{"compound": "ScC", "space_group": "Pnma, No. 62", "system": "dilute As solute", "method": "r2SCAN", "heat of solution of arsenic on the carbon sublattice [eV]": 0.23, "C-site substitutional solution enthalpy of As at solute saturation [eV]": 2.66, "ΔV per As-for-C substitution [Å3]": 14.3}
{"compound": "Cu₂CdSn₃S₈", "space_group": "R-3m, No. 166", "method": "r2SCAN+rVV10", "total magnetic moment per atom [μB per atom]": 0.0}